gallium(III) arsenide, Zr_Ga defect, defect charge 0, electron spin 1/2, roughly D2 local symmetry
functional: PBEsol on HSE06 geometries
total net spin on arsenic atoms: 0.20 electrons
total net spin on gallium atoms: 0.18 electrons
total net spin on zirconium atoms: 0.62 electrons